| compound | space group | case | functional | remark | result |
|---|---|---|---|---|---|
| TiClF | P63/mmc | - | LDA | - | V/N 18.3 Å³/atom |
| ScSbSe2Te | - | nanosheet, 2L, θ = 180°, Te atop Se | r2SCAN | doubtful: the smearing may have much effect on the result | valence band maximum below the vacuum level 3.92 eV |
| Ba2Ag2BiAs (barium silver bismuth arsenide) | P-6m2, hexagonal | 1/1 superlattice | PET-MAD-S 1.6 (machine-learned potential) | - | G_VRH 26.00 GPa; Young's modulus (Voigt–Reuss–Hill average) 64.45 GPa; max. Γ phonon freq. (computed cell) 151.2 cm^-1; Poisson's ratio ν_H in the Hill approximation 0.239; speed of sound (longitudinal, polycrystalline) 3.289 km/s; transverse acoustic velocity v_T in polycrystalline form 1.926 km/s |
| ordered K0.5Na0.5LiTe | Pmma, orthorhombic | 1/1 superlattice | PBEsol | - | CBM effective mass 0.24 m_e |
| ordered Sn0.5Si0.5C | P-4m2, tetragonal | - | PBEsol | - | a 3.304 angstrom; c 4.719 angstrom; calculated density 5.505 g/cm³; average nearest-neighbor distance 1.982 angstrom; avg. distance from Si to its 4 NNs 1.928 angstrom |
| HfZrTi2Si4 | Pm | 1 + 1 superlattice | r2SCAN | - | calculated density 6.162 g/cm³; average nearest-neighbor distance 2.532 angstrom; a 5.144 angstrom; cell parameter along the b axis 3.705 angstrom; c 6.757 angstrom; lattice angle β of the conventional cell 91.07 degrees |
| SiTe2 | - | nanosheet | PBEsol | - | computed band gap E_g 0.00 eV |
| GeSb2STe3 | - | nanosheet, 2L, θ = 180°, Te atop Sb | rev-vdW-DF2 | - | a 4.156 angstrom; average nearest-neighbor distance 2.911 angstrom; separation of the outermost nuclei along the surface normal 24.41 angstrom; centre-to-centre interlayer spacing 13.76 angstrom |